Calculated properties

α-In2Se3-type monolayer of Ga2S3 in its polar form, the polar form is taken with its fourfold metal below and sixfold above, in an applied vertical field D/ε0, positive upward, atoms held fixed by LDA (remark: not checked against measurements) -> calculated band gap at 2 V/nm 1.658 eV
two-layer SnS2 with antiparallel alignment and atomic planes ordered AbC AcB from bottom to top, site letters run upward, cations lowercase and anions uppercase, external field D/ε0 measured along the upward surface normal, nuclei fixed by r2SCAN+rVV10 (remark: not checked against measurements) -> calculated band gap at 2 V/nm 1.708 eV
two-layer SnSe2 with antiparallel alignment and atomic planes ordered AbC AcB from bottom to top, site letters run upward, cations lowercase and anions uppercase, external field D/ε0 measured along the upward surface normal, nuclei fixed by LDA (remark: not checked against measurements) -> calculated band gap at 2 V/nm 0.510 eV
3L-WSe2 in the AbA/BcB/CaC configuration, site letters run upward, cations lowercase and anions uppercase, external field D/ε0 measured along the upward surface normal, nuclei fixed by rev-vdW-DF2 (remark: not checked against measurements) -> calculated band gap at 2 V/nm 1.028 eV